## RuCuZnAl (Pmmm)
r2SCAN meta-GGA results
distance between the nearest copper and zinc atoms: 2.54 Å
distance between the nearest ruthenium and aluminum atoms: 2.54 Å

## C16H8N4 (P21/c)
r2SCAN+rVV10 results
distance between the nearest carbon and hydrogen atoms: 1.08 Å
distance between the nearest carbon and nitrogen atoms: 1.29 Å

## Ba2NiSi3 (P-62m)
r2SCAN meta-GGA results
distance between the nearest nickel and silicon atoms: 2.39 Å
distance between the nearest barium and nickel atoms: 3.29 Å
distance between the nearest barium and silicon atoms: 3.34 Å

## CoOs2F12 (P-1)
r2SCAN+U+rVV10 results
distance between the nearest osmium and fluorine atoms: 1.84 Å
distance between the nearest cobalt and fluorine atoms: 2.03 Å